Computed values

Calculations on Fe6PdPt (space group No. 225) (uniaxially strained by +1% along [001]) with MS2 yield a volume of 12.8 Å³ per atom.
With HSE06, we obtain for ordered In0.8Al0.2P0.8As0.2 (space group No. 160) ((11-20) in-plane biaxial strain of -2%) a volume of 24.4 Å³ per atom.